| Crystal | Symmetry | Case | Theory | Lattice thermal conductivity within one 100 nm grain (a) [W/(m K)] | Lattice thermal conductivity within one 100 nm grain (b) [W/(m K)] | Lattice thermal conductivity within one 100 nm grain (c) [W/(m K)] |
|---|---|---|---|---|---|---|
| NaLiTe | Pnma | at 300 kelvin | r2SCAN+rVV10 | 1.6 | 1.9 | 1.6 |
| LiUO2(BO3) | P21/c | at 300 kelvin | r²SCAN | 1.4 | 2.0 | 3.6 |